formula  symmetry  case  functional  C_Q(⁹¹Zr) [MHz]  N↑ − N↓ in the atom's Voronoi cell [electrons]
monoclinic ZrO2  P21/c  Ca on Zr's site next to N on O's site, charge +2, spin 1/2, on the O site with 3 Zr at a mean 2.09 Å, about C1 symmetry, nucleus: Zr with 7 O at 2.04 to 2.32 Å, 3.12 Å from the atom with the most spin  r2SCAN on HSE06 geometries  -36.5  0.011